Calculated properties

gas-phase ion-pair formation e⁻ + NbO(OMe)3 → NbO(OMe)2⁺ + OCH3⁻ + e⁻ by r2SCAN-D4//ωB97X-D3(BJ) (remark: not checked against measurements) → thermochemical threshold at 0 K 10.09 eV